{"formula": "diamond cubic Si", "sg": "Fd-3m", "case": "interstitial Hf, charge +2, spin 1, about C3v symmetry, nucleus: Si with 4 Si at 2.33 to 2.36 Å, 4.85 Å from the atom with the most spin, mean of 3 alike", "xc": "DD-PBE0 on HSE06 geometries", "remark": "the ground state is unsure", "net spin on the atom (in its Voronoi cell) [electrons]": 0.013}
{"formula": "baddeleyite-type hafnium(IV) oxide", "case": "N_i, charge +2, spin 1/2, about C1 symmetry, nucleus: Hf with 7 O at 2.03 to 2.26 Å and 1 N at 2.93 Å, 2.93 Å from the atom with the most spin", "xc": "DD-PBE0 on HSE06 geometries", "net spin on the atom (in its Voronoi cell) [electrons]": 0.007}
{"formula": "3C-carborundum", "case": "V_C-V_C, 3C polytype, charge +1, spin 1/2, about Cs symmetry, nucleus: Si with 4 C at 1.88 to 1.89 Å, 3.05 Å from the atom with the most spin, mean of 2 alike", "xc": "HSE06 hybrid DFT", "net spin on the atom (in its Voronoi cell) [electrons]": 0.014, "net s spin on the atom (in its PAW sphere) [electrons]": 0.002, "net p spin on the atom (in its PAW sphere) [electrons]": 0.006, "net d spin on the atom (in its PAW sphere) [electrons]": 0.003}